DFT results

With vdW-DF-cx, we obtain for monoclinic Cu4SnPbTe6 (#8) (remark: doubtful: it includes the strain energy of another functional's geometry) an alloy formation enthalpy from the Imm2 parent compounds Cu2SnTe3 and Cu2PbTe3 of -1.140 meV atom⁻¹.